{"compound": "tetragonal La₂Ni₂GeSi", "space_group": "P4mm", "system": "neutral germanium-on-silicon antisite defect, 24-atom cell", "method": "r²SCAN", "mean outward relaxation of the nearest neighbours around the defect [Å]": 0.080, "maximum atomic displacement in the host lattice [Å]": 0.082}
{"compound": "V8Rh", "space_group": "I4/mmm", "system": "neutral Rh-on-V antisite (next to 8 V), 27-atom cell", "method": "r²SCAN", "density of states N(E) averaged over approximately EF ± 0.4 eV [states/eV per atom]": 0.956}
{"compound": "SrIr2B2", "space_group": "Fddd", "system": "Ga substituting for B, 1 in 12", "method": "GGA-PBEsol", "substitutional energy [eV]": 0.97}
{"compound": "cubic Rb₃RhH₆(110)", "space_group": "Fm3̄m", "system": "6.1 Å film", "method": "GGA-PBEsol", "conduction band minimum below the vacuum level [eV]": 1.26}
{"compound": "calcium ruthenium trioxide", "system": "slab cut parallel to the (001) plane, about 8 Å thick", "method": "r²SCAN", "magnetization M [μB/atom]": 0.40}
{"compound": "NaCeSe2", "space_group": "R-3m", "system": "(11-20) surface, 12.7 Å film", "method": "HSE", "largest single-site spin moment (m_max) [μB]": 0.987}
{"compound": "rhombohedral cadmium cyanamide", "space_group": "R3̄m", "system": "iridium dopant on a cadmium site, 1 in 8", "method": "r²SCAN", "remark": "doubtful", "average nearest-neighbor distance at the 6-coordinate dopant site [Å]": 2.131}
{"compound": "hexagonal TaW₂MoN₄(112̄0)", "space_group": "P6̄m2", "system": "7.1 Å film", "method": "HSEsol+SOC", "remark": "doubtful: it includes the strain energy of another functional's geometry", "surface formation energy [J m⁻²]": 3.03}
{"compound": "Sc6Au5Ag", "space_group": "Cmmm", "system": "(010) surface, 14.3 Å film", "method": "r²SCAN", "density of states N(E) averaged over approximately EF ± 0.2 eV [states/eV per atom]": 0.806}
{"compound": "titanite-type CaGe₂O₅", "space_group": "C2/c", "system": "rhenium dopant on a calcium site, 25% Re", "method": "HSE", "remark": "doubtful: the result may have an error that comes from the set-up or the analysis", "largest single-site spin moment (m_max) [μB]": 1.803}
{"compound": "tetragonal Rb₂AsOF₅", "space_group": "I4mm", "system": "neutral rubidium vacancy, 36-atom cell", "method": "r2SCAN+D3(BJ)-ATM", "total spin moment per cell [μB]": 1, "largest single-site spin moment (m_max) [μB]": 0.269}
{"compound": "tetragonal Zr₂TaSi₂", "space_group": "P4/mbm", "system": "bismuth dopant on a silicon site, 25% Bi", "method": "AM05", "remark": "doubtful: the average over energy may be far from the value at the Fermi level itself, and can even change the other way", "density of states N(E) averaged over approximately EF ± 0.4 eV [states/eV per atom]": 0.443}
{"compound": "orthorhombic WVO₄(010)", "space_group": "Pbcn", "system": "16.6 Å film", "method": "r²SCAN", "remark": "not the ground state", "largest single-site spin moment (m_max) [μB]": 2.155}
{"compound": "CaAu2Al", "space_group": "R-3m", "system": "Sr substituting for Ca, 1 in 8", "method": "r²SCAN", "density of states N(E) averaged over approximately EF ± 0.4 eV [states/eV per atom]": 0.421}
{"compound": "hexagonal CoAl₆Ge₂(101̄0)", "space_group": "P6̄2m", "system": "17.2 Å film", "method": "r2SCAN+rVV10", "E_vac − EF [eV]": 4.04}
{"compound": "orthorhombic InGaSe₂", "space_group": "Pmma", "method": "HSE06+D3(BJ)", "calculated widest band gap in the vicinity of the Fermi level [eV]": 1.472, "calculated highest occupied to lowest unoccupied eigenvalue gap [eV]": 1.472}